DFT results

TaNb2N3 (Pmn21) was studied in PBE, where its density of states within about 0.4 eV of the Fermi level equals 0.104 states/eV per atom.
Within PBEsol, Ru2Rh3CoAl6 (Pmmm) is found to have a theoretical band gap of 0.0 eV.
Ge1 Si1 Ti1 (Fdd2) (under 1.5 GPa) was studied in PBE, where its longest distance from Ti to its first shell of neighbours equals 2.837 Å and its change in volume equals -1.170 %.
Within PBE, Pb2CGe (R3m) is found to have a density of 7.993 g/cm³, a mean distance to the nearest neighbour of 2.444 Å, a lattice constant a of 4.116 Å, a lattice constant c of 21.20 Å and a mean distance from the Pb site to its first shell of neighbours of 2.426 Å.
Within HSE06@PBE, As1 Ge2 S5 Sb1 (P3m1) is found to have a theoretical smallest direct gap of 0.756 eV.
Within PBE, Co4 Pd1 Pt1 (R-3m) (remark: doubtful) is found to have a spin polarisation near the Fermi level of -69.03 %.
HfV2MoN4 (P2/m) (-2.4% biaxial strain in the (001) plane) was studied in PBE, where its volume equals 10 Å³/atom.
Within r2SCAN, C1 Mo1 Si1 Ta1 (R3m) is found to have a formation energy of -0.2 eV/atom.